Simulation summary

Formula & Space group & Functional & Remark & Enthalpy of mixing ΔH_mix from the Cm end members WHfTe4 and WHfS4 [meV/atom] \\
\hline
monoclinic HfWTe2S2 & Cm & rSCAN & doubtful: it includes the strain energy of another functional's geometry & -12.29 \\
monoclinic HfWTeS3 & Cm & BEEF-vdW & doubtful: the cell and its end members may not have kept one structure & 13.50 \\